Q: What does PBEsol on r2SCAN geometries give for one impact of a neutral 5 eV F atom on initially bare Si(100), with buckled dimers (p(2×2)), after adding 13.5 F per nm² (incident along the normal, aimed at a point 0.1 Å from the highest Si atom, on a line that passes 1.30 Å from F 0.8 Å above the top and 1.50 Å from F 0.6 Å above the top, slab at 0 K, at the moment of the greatest force on the projectile) (remark: not checked against measurements; one trajectory, not a mean)?
A: The relative potential energy (reference: substrate at rest, projectile far from the surface) is 0.12 eV.